Computed values

According to r²SCAN, an Ag atom occupying a Pd lattice site in Sc2Pd (space group Fd-3m) (sublattice concentration 1/8) has a substitution energy E_sub of 1.38 eV.
According to BLYP, a Ga atom occupying an Au lattice site (4-fold site) in Ni3Au3Te8 (space group R-3m) (sublattice concentration 1/6) (remark: doubtful: it includes the strain energy of another functional's geometry) has a substitution energy E_sub of -0.61 eV.
According to r2SCAN+rVV10, a Sn atom occupying an Al lattice site (site 1 of 2) in InAl2BP4 (space group R3m) (sublattice concentration 1/8) has a substitution energy E_sub of 2.22 eV.
At the HSE level, a S atom occupying an I lattice site in a sheet of SrHI (strontium hydride iodide) (sublattice concentration 1/8) shows a substitution energy E_sub of 1.95 eV.
According to PET-OMAD-S+D3(BJ) (machine-learned potential), As substituting for N (site 5 of 6) in Sc2GaAl3N6 (space group P3m1) (1 in 24) has a substitution energy E_sub of 6.62 eV.
According to DFT-LDA, a Pt atom occupying an Au lattice site (10-fold site) in Au2Cu2Sn (space group I4mm) (sublattice concentration 1/10) (remark: doubtful: it includes the strain energy of another functional's geometry) has a substitution energy E_sub of -0.29 eV.
At the SevenNet-l3i5 (machine-learned potential) level, a Te atom occupying a Cu lattice site (site 1 of 2) in kesterite CZTSe (sublattice concentration 1/8) shows a substitution energy E_sub of 1.55 eV.
According to r²SCAN, Cr substituting for In in In2S3 (space group R-3c) (1 in 12) has a substitution energy E_sub of -0.37 eV.
According to r2SCAN+D3(BJ), Bi substituting for Ta (next to 4 S and 2 Se) in Ta3MoS6Se2 (space group Imm2) (1 in 6) has a substitution energy E_sub of 5.29 eV.
According to TM, an Ag atom occupying a Ta lattice site in A15 Ta3Au (space group Pm-3n) (sublattice concentration 1/24) (remark: doubtful: it includes the strain energy of another functional's geometry) has a substitution energy E_sub of 0.84 eV.
At the r²SCAN level, a S atom occupying an O lattice site (2-fold site) in In2Ti2O7 (space group C2/m) (sublattice concentration 1/21) shows a substitution energy E_sub of 3.90 eV.
At the PBEsol+D3(BJ) level, an Al atom occupying a Zn lattice site (next to 3 S and 1 Te) in Zn3S2Te (space group R3m) (sublattice concentration 1/12) shows a substitution energy E_sub of 0.80 eV.